First-principles data

Crystal	Symmetry	System	Functional	Remark	Result	lab value
TiW6	Fmmm, orthorhombic	-	TPSS	-	electronic DOS in a window of about ±0.4 eV centered on the Fermi energy 0.608 states/eV per atom	-
ordered Hf0.5Zr0.5O2	P-4m2, tetragonal	-	HSEsol	-	theoretical largest energy gap near the Fermi level 5.892 eV; theoretical E_LUMO − E_HOMO 5.892 eV	-
Mo2SSe3	P-3m1	neutral S interstitial, 36-atom cell, from the pure elements	MACE-MPA-0+D3(BJ) (machine-learned potential)	-	ΔEf 1.15 eV	-
scheelite-type NaReO4	-	N at the O position, dopant: N, 6.25%	r2SCAN	-	net spin magnetisation per cell 1 Bohr magnetons; maximum local spin moment 0.521 Bohr magnetons	-
CaC2-type LaC2(110) surface	-	film thickness 11.0 Å	optB88-vdW	-	electronic DOS in a window of about ±0.2 eV centered on the Fermi energy 0.358 states/eV per atom	-
ordered Al0.25Ga0.75Sb	P-43m, cubic	neutral Li at an interstitial site, 32-atom host supercell	PBE	-	maximum displacement of a host atom from its unrelaxed position 0.093 Å	-
KMo2AgC2	P-6m2, hexagonal	-	RPBE	-	electronic DOS in a window of about ±0.4 eV centered on the Fermi energy 0.694 states/eV per atom	-
cadmium thiogallate (CdGa2S4)	-	-	PBEsol	-	length of lattice vector a 5.520 Å; lattice parameter c 10.27 Å	a = 5.577, c = 10.08 Å (thiogallate)
Ru2CoNiAl4	R-3m, rhombohedral	Mo at the Ru position, 1/8 substitution	PBE	-	electronic DOS in a window of about ±0.4 eV centered on the Fermi energy 0.380 states/eV per atom	-
ordered ZnS0.75Te0.25	Amm2, orthorhombic	-	optB88-vdW	-	formation enthalpy -0.71 eV/atom	-
Si2CGe	Cm, monoclinic	N at the C position (site 1 of 2), dopant: N, 12.5%	PBE+D3(BJ)	-	electronic DOS in a window of about ±0.4 eV centered on the Fermi energy 0.120 states/eV per atom	-
Sn3SSe2	P-3m1	(10-10) surface, 10.8 Å film	HSE06	-	theoretical minimum direct energy gap 0.530 eV	-
BiSbS3	-	Mg at the Bi position in a sheet, 1/4 substitution	PBE	-	length of lattice vector a 3.960 Å; unit cell dimension b 6.822 Å; out-of-plane distance between the outermost atoms 6.527 Å; average nearest-neighbor distance at the 6-coordinate dopant site 2.696 Å; per-atom area change ΔA/A0 -1.721 %	-
Si3CGe2	I-4m2, tetragonal	-	PBE	-	electronic DOS in a window of about ±0.4 eV centered on the Fermi energy 0.124 states/eV per atom	-
ordered In0.5Ga0.5P0.5As0.5	P3m1, trigonal	-	PBEsol	-	length of lattice vector a 4.057 Å; lattice parameter c 13.48 Å	-
CsCrS2(11-20) surface	R-3m, rhombohedral	film thickness 3.7 Å	PBEsol	-	maximum local spin moment 2.547 Bohr magnetons	-
CdSnS2	R3m, rhombohedral	-	r2SCAN+D3(BJ)	-	length of lattice vector a 4.048 Å; lattice parameter c 23.23 Å; crystal density 4.462 g/cc; mean NN distance 2.538 Å; mean spacing of neighbouring layers 7.742 Å	-
MoAs2(100) surface	C2/m, monoclinic	film thickness 4.0 Å	PBE	-	work function 4.49 eV	-
alpha-NaFeO2-type KBiS2	-	-	PBE	-	formation enthalpy -0.81 eV/atom	-
Cd3Al2SnO8	Cm, monoclinic	neutral O-site vacancy (site 8 of 8), 28-atom host supercell	HSE06@PBE	-	theoretical largest energy gap near the Fermi level 2.123 eV; theoretical E_LUMO − E_HOMO 2.123 eV	-
α-NaFeO2	-	As at the O position, 1/14 substitution	PBE	not the ground state	length of lattice vector a 3.132 Å; lattice parameter c 16.44 Å; average nearest-neighbor distance at the 3-coordinate dopant site 2.356 Å; relative change in volume per atom 6.101 %	-
B2 RuAl	-	-	r2SCAN	-	electronic DOS in a window of about ±0.2 eV centered on the Fermi energy 0.760 states/eV per atom; Fermi-surface average of vF 5.824 10⁵ m/s	-
ordered MoSeTe0.25S0.75	Cm, monoclinic	Sb at the Se position (site 1 of 4), 1/8 substitution	PBE+D3(BJ)	-	length of lattice vector a 26.40 Å; unit cell dimension b 3.257 Å; lattice parameter c 5.624 Å; average nearest-neighbor distance at the 3-coordinate dopant site 2.760 Å; relative change in volume per atom 0.975 %	-
LaTaO4(010) surface	P2/c, monoclinic	film thickness 11.3 Å	vdW-DF-C09	-	theoretical minimum direct energy gap 3.869 eV	-